Crystal	Space group	System	experiment	Theory	Remark	Surface energy [J/m²]
MoGeSi (001) surface	Cmcm, orthorhombic	slab thickness = 4.6 Å	-	GGA-PBE	-	1.81
GaAlO3 (10-11) surface	R-3, rhombohedral	slab thickness = 12.1 Å	-	SevenNet-l3i5 (machine-learned potential)	-	1.60
MgFeB4 (11-20) surface	P6/mmm, hexagonal	slab thickness = 9.0 Å	-	GGA-PBE	-	1.76
anatase-type ZrO2 (001) surface	-	slab thickness = 10.8 Å	ZrO2 (monoclinic, P21/c): mean surface energy 1.9 J/m² (surface enthalpy, derived from experimental data)	rigid-ion Morse (force field)	-	1.69
MoSiC2 (10-10) surface	P6_3mc, hexagonal	slab thickness = 13.4 Å	-	GGA-PBEsol	-	1.80
PdNiGeSi	Pmn21	(100) surface, 5.2 Å film	-	PET-OMat-S (machine-learned potential)	-	1.17
chalcopyrite CdSiAs2 (110) surface	-	slab thickness = 8.5 Å	-	r2SCAN meta-GGA	doubtful: it includes the strain energy of another functional's geometry	0.63
HfTiN2 (100) surface	P4/nmm, tetragonal	slab thickness = 7.8 Å	-	GGA-PBE	-	2.58
Na2HF	P4/mmm	(110) surface, 7.0 Å film	-	PBEsol+D3(BJ)	doubtful: it includes the strain energy of another functional's geometry	0.49
Mg2Ag (001) surface	I4/mmm, tetragonal	slab thickness = 15.1 Å	-	GGA-PBEsol	-	0.78
Ru3Rh4 (100) surface	C2/m, monoclinic	slab thickness = 8.9 Å	-	DFT-LDA	doubtful: it includes the strain energy of another functional's geometry	3.34
CrFe2 (10-10) surface	P-3m1, trigonal	slab thickness = 6.9 Å	-	GGA-PBEsol	-	3.37
LiSbSe2 (010) surface	Cm, monoclinic	slab thickness = 11.4 Å	-	GGA-PBEsol	doubtful: it includes the strain energy of another functional's geometry	0.20
wurtzite GaAs (10-10) surface	P6_3mc, hexagonal	slab thickness = 17.5 Å	GaAs (F-43m): surface energy 0.73 J/m² (single crystal, (110) face, indentation bend fracture)	r2SCAN meta-GGA	-	0.62
TaMoGe2Si2 (100) surface	C2/m, monoclinic	slab thickness = 8.1 Å	-	SevenNet-l3i5 (machine-learned potential)	-	0.90
SiO2 (100) surface	P2_1, monoclinic	slab thickness = 4.4 Å	SiO2 (amorphous): mean surface energy 0.259 J/m² (296 K, heat of solution)	SevenNet-0 (machine-learned potential)	-	0.54
InGa2Sb2As (11-20) surface	P3m1, trigonal	slab thickness = 4.3 Å	-	PET-OMat-S (machine-learned potential)	-	0.30
orthorhombic PbCl2 (010) surface	-	slab thickness = 6.7 Å	-	PET-MAD-S 1.6 (machine-learned potential)	-	0.22
WMo (001) surface	Pmmm, orthorhombic	slab thickness = 4.4 Å	-	PW91	doubtful: it includes the strain energy of another functional's geometry	2.85
NiMn	R-3m	(10-10) surface, 7.7 Å film	-	MEAM (force field)	-	1.70
Cs2S3 (100) surface	Cmc2_1, orthorhombic	slab thickness = 15.1 Å	-	GGA-PBEsol	-	0.18
SnGe4Se2Te3 (010) surface	Cm, monoclinic	slab thickness = 6.2 Å	-	GGA-PBEsol	-	0.43
Al5P4As (11-20) surface	R3m, rhombohedral	slab thickness = 5.9 Å	-	DFT-LDA	doubtful: it includes the strain energy of another functional's geometry	1.12
MoP (11-20) surface	P-6m2, hexagonal	slab thickness = 11.2 Å	-	GGA-PBEsol	-	2.71